MgPb4Se5 in C2/m by MACE-MPA-0 (machine-learned potential) → K0 44 GPa
ordered WS1.5Te0.5 in C2/m, 2D form, N = 4 layers by rVV10 (remark: doubtful) → conduction-band effective mass 0.57 mₑ
Cu3VSTe3 in R3m by r2SCAN → atomic volume 24.1 Å^3/atom
GeNi6Ti in P4/mmm, Co_Ni defect (next to 8 Ni and 4 Ti), 1-in-24 replacement by r2SCAN → density of states N(E) averaged over approximately EF ± 0.4 eV 0.657 states/eV per atom